Relaxed structures from a DFT study of the gas-phase ligand exchange W(CH3)3Br2 + Al(CH3)3 → W(CH3)4Br + Al(CH3)2Br

They can include metastable forms and fragments. Learned potentials proposed many of the starting structures.

A free molecule (2 Br, 3 C, 9 H and 1 W atoms, doublet), relaxed in ωB97X-D3(BJ):
15
pbc="F F F"
W 0.027 -0.015 0.034
Br -1.199 -1.713 -1.243
Br 1.264 1.658 1.329
C -1.005 -0.576 1.764
H -1.337 -1.625 1.75
H -0.462 -0.354 2.694
H -1.906 0.07 1.727
C -0.801 1.457 -1.206
H -1.896 1.422 -1.085
H -0.558 1.21 -2.252
H -0.431 2.461 -0.963
C 1.834 -0.907 -0.522
H 2.065 -0.391 -1.476
H 1.745 -1.983 -0.731
H 2.66 -0.714 0.178

A free molecule (1 Br, 4 C, 12 H and 1 W atoms, doublet), relaxed in ωB97X-D3(BJ):
18
pbc="F F F"
W 0.474 0.105 0.561
Br 2.002 0.444 2.367
C -1.508 0.764 0.96
H -1.798 0.359 1.946
H -1.598 1.862 0.978
H -2.229 0.371 0.224
C 0.36 1.736 -0.798
H -0.517 1.661 -1.462
H 0.235 2.657 -0.199
H 1.26 1.832 -1.426
C -0.525 -1.772 0.605
H -1.009 -2.006 -0.356
H -1.285 -1.835 1.4
H 0.245 -2.546 0.778
C 1.343 -0.801 -1.154
H 1.573 -1.868 -1.006
H 2.279 -0.256 -1.375
H 0.697 -0.708 -2.043

The products' complex (1 Al, 2 Br, 6 C, 18 H and 1 W atoms, doublet), relaxed in ωB97X-D3(BJ):
28
pbc="F F F"
W 0.912 -0.716 -0.177
Br -0.532 0.257 1.87
Br -1.323 0.062 -1.452
C 0.68 -2.146 -1.729
H 0.684 -1.704 -2.738
H -0.305 -2.626 -1.591
H 1.466 -2.913 -1.67
C 1.47 -1.937 1.469
H 1.935 -1.365 2.289
H 2.161 -2.731 1.151
H 0.552 -2.396 1.876
C 2.967 -0.978 -0.669
H 3.146 -0.545 -1.667
H 3.586 -0.411 0.046
H 3.302 -2.025 -0.675
Al -2.257 1.215 0.464
C -3.939 0.352 0.915
H -4.723 0.587 0.173
H -4.312 0.688 1.898
H -3.838 -0.745 0.955
C -2.021 3.139 0.295
H -0.995 3.439 0.036
H -2.285 3.644 1.241
H -2.691 3.542 -0.484
C 1.492 1.308 -0.426
H 1.934 1.452 -1.425
H 2.27 1.534 0.323
H 0.666 2.02 -0.297

The reactants' complex (1 Al, 2 Br, 6 C, 18 H and 1 W atoms, doublet), relaxed in ωB97X-D3(BJ):
28
pbc="F F F"
W -0.145 -0.055 2.028
Br -1.012 -1.266 0.023
Br 0.593 1.087 4.042
C -1.496 -1.21 3.128
H -1.694 -2.202 2.696
H -1.217 -1.301 4.189
H -2.437 -0.627 3.07
C -0.843 1.761 1.268
H -1.655 2.102 1.933
H -1.218 1.667 0.241
H -0.029 2.501 1.301
C 1.781 -0.785 1.713
H 2.453 0.073 1.552
H 1.845 -1.47 0.857
H 2.094 -1.306 2.635
Al 0.099 -0.059 -2.085
C -1.466 1.016 -2.605
H -2.367 0.393 -2.743
H -1.728 1.825 -1.903
H -1.267 1.503 -3.578
C 0.48 -1.703 -3.091
H 1.18 -2.368 -2.557
H 0.945 -1.468 -4.066
H -0.432 -2.286 -3.306
C 1.635 0.883 -1.281
H 2.047 1.56 -2.054
H 1.401 1.527 -0.417
H 2.455 0.207 -0.991

An intermediate (1 Al, 2 Br, 6 C, 18 H and 1 W atoms, doublet), relaxed in ωB97X-D3(BJ):
28
pbc="F F F"
W 0.481 -0.583 1.063
Br 0.988 -2.06 -1.414
Br 2.822 -1.122 1.306
C 0.212 -0.535 3.176
H 0.916 0.129 3.698
H -0.816 -0.213 3.413
H 0.329 -1.561 3.566
C -0.991 -2.119 1.249
H -1.457 -2.411 0.297
H -1.778 -1.913 1.992
H -0.408 -2.984 1.622
C 0.455 1.527 1.451
H 1.339 1.74 2.073
H -0.433 1.866 2.007
H 0.526 2.114 0.524
Al 0.27 0.1 -2.043
C -1.134 0.224 -0.323
H -1.747 0.35 0.588
H -1.741 -0.457 -0.944
H -1.169 1.248 -0.748
C 1.724 1.381 -1.84
H 2.38 1.299 -2.725
H 2.359 1.206 -0.957
H 1.367 2.424 -1.799
C -0.941 0.087 -3.564
H -1.506 1.032 -3.648
H -0.374 -0.032 -4.504
H -1.671 -0.737 -3.517

An intermediate (1 Al, 2 Br, 6 C, 18 H and 1 W atoms, doublet), relaxed in ωB97X-V:
28
pbc="F F F"
W 0.462 -0.584 1.022
Br 1.003 -2.06 -1.351
Br 2.823 -1.094 1.374
C 0.19 -0.539 3.138
H 0.898 0.118 3.667
H -0.84 -0.214 3.372
H 0.299 -1.568 3.525
C -1 -2.126 1.239
H -1.496 -2.413 0.297
H -1.761 -1.955 2.017
H -0.38 -2.985 1.569
C 0.469 1.525 1.432
H 1.354 1.72 2.06
H -0.418 1.883 1.98
H 0.56 2.114 0.505
Al 0.267 0.118 -1.998
C -1.158 0.248 -0.334
H -1.655 0.283 0.658
H -1.817 -0.409 -0.929
H -1.265 1.296 -0.682
C 1.739 1.395 -1.852
H 2.363 1.296 -2.759
H 2.408 1.243 -0.989
H 1.384 2.442 -1.822
C -0.928 0.071 -3.537
H -1.502 1.01 -3.639
H -0.348 -0.051 -4.47
H -1.652 -0.761 -3.494
